Computed values

HSE predicts that CdZnAsPS$_6$ in P1 (remark: doubtful: it includes the strain energy of another functional's geometry) has an E$_{mix}$ (ref. CdZnP$_2$S$_6$ and CdZnAs$_2$S$_6$, both C2) of 2.603 meV per atom.